Simulation summary

| Compound | Case | Theory | Remark | net per-cycle Ru growth at 400 °C [atoms/nm²] |
|---|---|---|---|---|
| Ru(MeCp)2/NH3 thermal ALD of Ru on Ru(0001) | doses: 10 Pa for 2 s then 100 Pa for 10 s, with 5 s purges | a mean-field microkinetic model on rev-vdW-DF2 (worse than guessing on published processes) | this model missed its lab check; the model has no sink for the precursor's carbon, so any that stays limits growth; self-limited growth, with solid C favoured | 0.57 |